Computed values

Compound & Space group & Theory & Result \\
\hline
CsHgPd2F8 & P-1 & r2SCAN meta-GGA & magnitude of the Pd spin magnetic moment with spin-orbit coupling 0.28 μB; total spin mag. moment incl. SO coupling 0.97 μB per formula unit \\
MnNi2Pt6 & C2/m & r2SCAN meta-GGA & magnitude of the Mn spin magnetic moment with spin-orbit coupling 3.91 μB; magnitude of the Ni spin magnetic moment with spin-orbit coupling 1.00 μB \\
ScMgSb & P4/nmm & r2SCAN meta-GGA & magnitude of the Sc spin magnetic moment with spin-orbit coupling 0.38 μB; total spin mag. moment incl. SO coupling 0.56 μB per formula unit \\
Li2Ni2PtO6 & C2/m & r²SCAN+U & magnitude of the Ni spin magnetic moment with spin-orbit coupling 1.02 μB \\
NaNpH₂Cl₈ & P1̄ & r²SCAN+rVV10 & magnitude of the Np spin magnetic moment with spin-orbit coupling 1.97 μB; total spin mag. moment incl. SO coupling 1.88 μB per formula unit \\
HgRhF₆ & R3̄ & r2SCAN meta-GGA & magnitude of the Rh spin magnetic moment with spin-orbit coupling 0.57 μB \\
NaSrPu₂Te₄ & P2/m & r²SCAN+rVV10 & magnitude of the Pu spin magnetic moment with spin-orbit coupling 5.06 μB; total spin mag. moment incl. SO coupling 10.70 μB per formula unit \\
CeSbTe & P4/nmm & r²SCAN+rVV10 & magnitude of the Ce spin magnetic moment with spin-orbit coupling 0.90 μB \\
Bi₂ZnFeO₆ & R3 & r²SCAN+U & magnitude of the Fe spin magnetic moment with spin-orbit coupling 3.89 μB \\
Hf₂Cr₃Fe & C2/m & r2SCAN meta-GGA & magnitude of the Hf spin magnetic moment with spin-orbit coupling 0.27 μB; magnitude of the Fe spin magnetic moment with spin-orbit coupling 2.19 μB; total spin mag. moment incl. SO coupling 2.61 μB per formula unit \\
Rb₂Ac₂PaS₆ & C2/m & r²SCAN+rVV10 & magnitude of the Pa spin magnetic moment with spin-orbit coupling 0.83 μB; total spin mag. moment incl. SO coupling 0.93 μB per formula unit \\
YbMnSi₂O₇ & C2 & r²SCAN+U & magnitude of the Yb spin magnetic moment with spin-orbit coupling 0.87 μB; magnitude of the Mn spin magnetic moment with spin-orbit coupling 3.36 μB; total spin mag. moment incl. SO coupling 4.91 μB per formula unit \\
LiTlCuF6 & P-31c & r2SCAN meta-GGA & magnitude of the Cu spin magnetic moment with spin-orbit coupling 0.78 μB \\
Ti2Ni2RhIrAl2 & P-4m2 & r2SCAN meta-GGA & magnitude of the Ni spin magnetic moment with spin-orbit coupling 0.69 μB \\
Ra₂AcIrO₆ & R3̄ & r2SCAN meta-GGA & magnitude of the Ir spin magnetic moment with spin-orbit coupling 0.78 μB; total spin mag. moment incl. SO coupling 1.78 μB per formula unit \\
PdTiTeO₆ & P3̄1c & r2SCAN meta-GGA & magnitude of the Pd spin magnetic moment with spin-orbit coupling 1.34 μB \\